t-phase ZrO₂ (P42/nmc) with 6.25% Lu (cation-site basis) and 1.56% compensating O vacancies (O-site basis) (stress-free, one quasi-random Zr30Lu2O63 cell) was studied in PBEsol (remark: the same calculation in r2SCAN+rVV10 missed its lab check), where its energy relative to the polar Pca21 phase equals 2.6 meV per formula unit.
tetragonal (P42/nmc) ZrO2 with Y on 12.5% of the cation sites and compensating vacancies on 3.12% of the O sites, with the dopants filling adjacent cation planes in turn, normal to the polar phase's c axis (stress-free, Zr28Y4O62 cell) was studied in r²SCAN+rVV10 (remark: this method missed its lab check; the polar phase is strongly distorted), where its energy relative to the polar Pca21 phase equals -34.2 meV per formula unit.
Within HSE06 on r²SCAN+rVV10 geometries, t-phase HfO₂ (P42/nmc) with 18.8% Y (cation-site basis) and 4.69% compensating O vacancies (O-site basis) (stress-free, one quasi-random Hf26Y6O61 cell) (remark: the same calculation in r2SCAN+rVV10 missed its lab check; the polar phase is strongly distorted; the tetragonal cell is distorted, and is tetragonal only on average; nearer to cubic than to tetragonal) is found to have an energy relative to the polar Pca21 phase of -47.9 meV per formula unit.
Hf₀.₅Zr₀.₅O₂ in the monoclinic P21/c structure, Ge content 3.12% of cation sites, uncompensated oxygen-vacancy content 1.56% of oxygen sites (stress-free, one quasi-random Zr16Hf15GeO63 cell) was studied in r²SCAN (remark: not checked against measurements), where its energy relative to the polar Pca21 phase equals -42.8 meV per formula unit.